Computed values

- ScZr2Sb (space group Cmcm): r2SCAN volume 23 Å³ per atom
- IrFe2O6 (space group P42/mnm, No. 136): r²SCAN+U magnetic moment 0.0 μB/atom
- CoMn2O6 (space group Cmce): r²SCAN+U+rVV10 opposite-spin valence band edge below the VBM 0.11 eV, onset of opposite-spin states above the bottom of the conduction band 0.19 eV
- RhSc2Si2 (space group C2/m, No. 12): r2SCAN B0 130 GPa